First-principles data

r2SCAN+rVV10 gives BN on WTeS a binding energy of 17.4 meV/Å², a spacing of 3.40 Å and an interface dipole of -0.146 eV.